According to r²SCAN+rVV10 shifted to the HSE06 gap, AuBS2 (No. 15) has a RI (long-wavelength limit) of 2.42, an ε_inf of 5.88, a real part of the complex refractive index at 589 nm of 2.59, a zero-frequency electronic birefringence Δn(0) of 0.391, a birefringence at 589 nm of 0.440 and a lowest photon energy with direct absorption coefficient α_dir ≥ 1 μm⁻¹ of 2.63 eV. At the r²SCAN shifted to the HSE06 gap level, Zn4B2S6O25 (No. 147) shows a RI (long-wavelength limit) of 1.64, an ε_inf of 2.70, a real part of the complex refractive index at 589 nm of 1.66, a zero-frequency electronic birefringence Δn(0) of 0.019, a birefringence at 589 nm of 0.019 and a V-number of 82. According to r²SCAN shifted to the HSE06 gap, AgCrTiS4 (I212121) has a RI (long-wavelength limit) of 3.50, an ε_inf of 12.3, a real part of the complex refractive index at 589 nm of 3.23, a zero-frequency electronic birefringence Δn(0) of 0.142, a birefringence at 589 nm of 0.227 and a lowest photon energy with direct absorption coefficient α_dir ≥ 1 μm⁻¹ of 0.81 eV. At the r²SCAN+rVV10 shifted to the HSE06 gap level, C9H9Br2CuN2 (No. 12) shows a RI (long-wavelength limit) of 2.27, an ε_inf of 5.15, a real part of the complex refractive index at 589 nm of 1.47, a zero-frequency electronic birefringence Δn(0) of 0.587, a birefringence at 589 nm of 0.896 and a lowest photon energy with direct absorption coefficient α_dir ≥ 1 μm⁻¹ of 1.27 eV. At the r²SCAN+rVV10 shifted to the HSE06 gap level, CsKMgBr4 (No. 11) shows a RI (long-wavelength limit) of 1.67, an ε_inf of 2.79, a real part of the complex refractive index at 589 nm of 1.70, a zero-frequency electronic birefringence Δn(0) of 0.014, a birefringence at 589 nm of 0.015 and a V-number of 38. At the r²SCAN+rVV10 shifted to the HSE06 gap level, Rb2Cu2ZrTe4 (No. 21) shows a RI (long-wavelength limit) of 2.61, an ε_inf of 6.79, a real part of the complex refractive index at 589 nm of 3.02, a zero-frequency electronic birefringence Δn(0) of 0.130, a birefringence at 589 nm of 0.243 and a lowest photon energy with direct absorption coefficient α_dir ≥ 1 μm⁻¹ of 2.29 eV. At the r²SCAN shifted to the HSE06 gap level, HoAlO3 (Pnma) shows a RI (long-wavelength limit) of 1.89, an ε_inf of 3.59, a real part of the complex refractive index at 589 nm of 1.91, a zero-frequency electronic birefringence Δn(0) of 0.029, a birefringence at 589 nm of 0.031 and a V-number of 65. At the r²SCAN shifted to the HSE06 gap + SOC level, MgAtBr (No. 12) shows a RI (long-wavelength limit) of 2.08, an ε_inf of 4.34, a real part of the complex refractive index at 589 nm of 2.17, a zero-frequency electronic birefringence Δn(0) of 0.058, a birefringence at 589 nm of 0.080 and a V-number of 15. At the r²SCAN+rVV10 shifted to the HSE06 gap level, Rb2ZrAs2 (No. 72) shows a RI (long-wavelength limit) of 2.56, an ε_inf of 6.57, a real part of the complex refractive index at 589 nm of 2.39, a zero-frequency electronic birefringence Δn(0) of 0.761, a birefringence at 589 nm of 0.778 and a lowest photon energy with direct absorption coefficient α_dir ≥ 1 μm⁻¹ of 1.34 eV. At the r²SCAN shifted to the HSE06 gap level, NaBrO3 (No. 198) shows a RI (long-wavelength limit) of 1.73, an ε_inf of 3.00, a real part of the complex refractive index at 589 nm of 1.76, a V-number of 37, a lowest photon energy with direct absorption coefficient α_dir ≥ 1 μm⁻¹ of 6.35 eV and a computed absorption onset energy minus bandgap of 0.00 eV. In experiments on it, the refractive index is 1.6168 (cubic, at 589 nm). According to r²SCAN shifted to the HSE06 gap, SnNb(PO4)2 (C2/m) has a RI (long-wavelength limit) of 1.89, an ε_inf of 3.56, a real part of the complex refractive index at 589 nm of 1.95, a zero-frequency electronic birefringence Δn(0) of 0.081, a birefringence at 589 nm of 0.083 and a lowest photon energy with direct absorption coefficient α_dir ≥ 1 μm⁻¹ of 2.34 eV. At the r²SCAN shifted to the HSE06 gap level, SrThN2 (No. 194) shows a RI (long-wavelength limit) of 2.53, an ε_inf of 6.41, a real part of the complex refractive index at 589 nm of 2.87, a zero-frequency electronic birefringence Δn(0) of 0.101, a birefringence at 589 nm of 0.138 and a lowest photon energy with direct absorption coefficient α_dir ≥ 1 μm⁻¹ of 2.01 eV. At the r²SCAN+U shifted to the HSE06 gap level, Li2CrV3O8 (C2/c) shows a RI (long-wavelength limit) of 2.46, an ε_inf of 6.05, a real part of the complex refractive index at 589 nm of 1.98, a zero-frequency electronic birefringence Δn(0) of 0.607, a birefringence at 589 nm of 0.364 and a lowest photon energy with direct absorption coefficient α_dir ≥ 1 μm⁻¹ of 1.59 eV. At the r²SCAN+rVV10 shifted to the HSE06 gap level, Rb2SmAcTe4 (No. 10) shows a RI (long-wavelength limit) of 2.40, an ε_inf of 5.76, a real part of the complex refractive index at 589 nm of 2.67, a zero-frequency electronic birefringence Δn(0) of 0.139, a birefringence at 589 nm of 0.240 and a lowest photon energy with direct absorption coefficient α_dir ≥ 1 μm⁻¹ of 2.67 eV. At the r²SCAN+U shifted to the HSE06 gap level, Na3Sc3CrO8 (No. 166) shows a RI (long-wavelength limit) of 1.90, an ε_inf of 3.62, a real part of the complex refractive index at 589 nm of 1.96, a zero-frequency electronic birefringence Δn(0) of 0.161, a birefringence at 589 nm of 0.177 and a lowest photon energy with direct absorption coefficient α_dir ≥ 1 μm⁻¹ of 2.76 eV. At the r²SCAN+rVV10 shifted to the HSE06 gap level, C12H11N3O4 (No. 4) shows a RI (long-wavelength limit) of 1.82, an ε_inf of 3.30, a real part of the complex refractive index at 589 nm of 1.89, a zero-frequency electronic birefringence Δn(0) of 0.344, a birefringence at 589 nm of 0.379 and a lowest photon energy with direct absorption coefficient α_dir ≥ 1 μm⁻¹ of 2.83 eV. According to r²SCAN+rVV10 shifted to the HSE06 gap, Gd2H2Br3Cl (No. 156) has a RI (long-wavelength limit) of 2.01, an ε_inf of 4.02, a real part of the complex refractive index at 589 nm of 2.05, a zero-frequency electronic birefringence Δn(0) of 0.077, a birefringence at 589 nm of 0.086 and a V-number of 32. At the r²SCAN+rVV10 shifted to the HSE06 gap level, C6H18Cl4P2Si (No. 14) shows a RI (long-wavelength limit) of 1.73, an ε_inf of 3.01, a real part of the complex refractive index at 589 nm of 1.76, a zero-frequency electronic birefringence Δn(0) of 0.017, a birefringence at 589 nm of 0.017 and a V-number of 43. According to r²SCAN+U+rVV10 shifted to the HSE06 gap, Li2MoBr6 (No. 148) has a RI (long-wavelength limit) of 2.27, an ε_inf of 5.14, a real part of the complex refractive index at 589 nm of 1.99, a zero-frequency electronic birefringence Δn(0) of 0.040, a birefringence at 589 nm of 0.124 and a lowest photon energy with direct absorption coefficient α_dir ≥ 1 μm⁻¹ of 1.29 eV. According to r²SCAN shifted to the HSE06 gap + SOC, Na2PbBr4 (No. 65) has a RI (long-wavelength limit) of 1.97, an ε_inf of 3.88, a real part of the complex refractive index at 589 nm of 2.06, a zero-frequency electronic birefringence Δn(0) of 0.022, a birefringence at 589 nm of 0.028 and a V-number of 14. According to r²SCAN+rVV10 shifted to the HSE06 gap, BaCa2ZnSe4 (No. 63) has a RI (long-wavelength limit) of 2.32, an ε_inf of 5.36, a real part of the complex refractive index at 589 nm of 2.44, a zero-frequency electronic birefringence Δn(0) of 0.034, a birefringence at 589 nm of 0.037 and a V-number of 14. According to r²SCAN+U shifted to the HSE06 gap, Tl3TiF6 (Immm) has a RI (long-wavelength limit) of 1.78, an ε_inf of 3.15, a real part of the complex refractive index at 589 nm of 1.83, a zero-frequency electronic birefringence Δn(0) of 0.052, a birefringence at 589 nm of 0.083 and a lowest photon energy with direct absorption coefficient α_dir ≥ 1 μm⁻¹ of 5.36 eV. At the r²SCAN+U shifted to the HSE06 gap level, Li8Mn2Pa2O11 (No. 1) shows a RI (long-wavelength limit) of 1.92, an ε_inf of 3.69, a real part of the complex refractive index at 589 nm of 1.97, a zero-frequency electronic birefringence Δn(0) of 0.117, a birefringence at 589 nm of 0.132 and a V-number of 22. According to r²SCAN shifted to the HSE06 gap, CsVMoO6 (No. 143) has a RI (long-wavelength limit) of 2.04, an ε_inf of 4.16, a real part of the complex refractive index at 589 nm of 2.11, a zero-frequency electronic birefringence Δn(0) of 0.307, a birefringence at 589 nm of 0.358 and a V-number of 19.